Within r2SCAN+rVV10, Fm-3m LiBr(100) on I41/a BaMoO4(001) is found to have a work of separation of 0.714 J/m², a shortest distance across of 1.99 Å and an interface dipole of 0.733 eV.
Within r2SCAN+rVV10, cubic NbC(100) on top of hexagonal YSi2(10-10) is found to have a work of separation of 1.56 J/m², a shortest distance across of 1.87 Å and a contact potential of -0.909 eV.
cubic BaF2(110) on top of tetragonal CdZnTe2(100) [zincblende (110)], fit 3 was studied in r2SCAN+rVV10, where its work of separation equals 0.263 J/m², its shortest distance across equals 2.25 Å and its interface dipole equals -1.43 eV.
cubic RbMnF3(111) on top of tetragonal LuVO4(110) was studied in r2SCAN+rVV10, where its work of separation equals 1.25 J/m², its shortest distance across equals 2.05 Å and its interface dipole equals 0.383 eV.
Within r2SCAN+rVV10, B1 MgO(100) on top of rhombohedral KErS2(10-14) is found to have a work of separation of 0.360 J/m², a shortest distance across of 2.85 Å and an interface dipole of 0.344 eV.
hexagonal Ti2InN(10-10) on top of cubic BP(110) was studied in r2SCAN+rVV10 (remark: this method failed a lab check: work of separation), where its work of separation equals 1.65 J/m².
tetragonal Pt2Si(112) on top of cubic BaSnO3(100) was studied in r2SCAN+rVV10 (remark: this method failed a lab check: work of separation), where its work of separation equals 1.70 J/m².
Within r2SCAN+rVV10, B2 PrCd(110) on top of cubic Si(110) (remark: this method failed a lab check: work of separation) is found to have a work of separation of 2.74 J/m².
Pmmn Cu3Al(100) on P3221 SiO2(01-11) was studied in r2SCAN+rVV10 (remark: this method failed a lab check: work of separation), where its work of separation equals 1.00 J/m².
Within r2SCAN+rVV10, orthorhombic Mo2C(101) on top of orthorhombic MoO3(100) (remark: this method failed a lab check: work of separation) is found to have a work of separation of 2.52 J/m².
cubic Co2MnSi(110) on top of antifluorite K2Te(110) was studied in r2SCAN+rVV10 (remark: this method failed a lab check: work of separation), where its work of separation equals 0.973 J/m².
Within r2SCAN+rVV10, face-centered cubic Al(111) on top of orthorhombic AlGaN2(110) [wurtzite (10-10)], fit 2 (remark: this method failed a lab check: work of separation) is found to have a work of separation of 1.85 J/m².
Within r2SCAN+rVV10, cubic RbF(100) on top of tetragonal Ba2SnO4(001) is found to have a work of separation of 0.855 J/m², a shortest distance across of 2.69 Å and an interface dipole of -0.377 eV.
bilayer PdS2 was studied in r2SCAN+rVV10 (remark: this method failed a lab check: work of separation), where its work of separation equals 0.407 J/m².
Within r2SCAN+rVV10, hexagonal WN(10-10) on top of cubic GaSb(100) (remark: this method failed a lab check: work of separation) is found to have a work of separation of 0.551 J/m².
Within r2SCAN+rVV10, P21/m Ir4Si5(100) on P-3m1 MgI2(0001) (remark: this method failed a lab check: work of separation) is found to have a work of separation of 0.287 J/m².